First-principles data

Calculations on an O vacancy in amorphous In-Ta oxide (In:Ta = 5:1) (mean over 3 sites with 3 In around the O site, Fermi level at the conduction band minimum, against ½O2) with HSE06 (remark: a learned potential made the glass; not checked against measurements; single trapped electrons weren't searched, and may be lower in hybrids; some of its traps are shallow in r2SCAN, and may ionise in a larger cell; at some sites another trap is over 1 eV lower) yield an energy of formation for charge state 0 of 2.78 eV. Calculations on the La–La complex (La_Zr–La_Hf) in ordered Hf0.5Zr0.5O2 (Pc) (ordered alloy, ground-state structure in each charge state) with r2SCAN (remark: not checked against measurements) yield an Ω_rel at q = 0 of 29.2 Å3, a formation energy sensitivity to equibiaxial tensile strain in the (001) plane for the defect with charge 0, ∂E_form/∂ε of -497 meV/% and a ∂E_form/∂ε for [100] uniaxial loading with free lateral relaxation, tensile strain positive, charge 0 of -125 meV/%.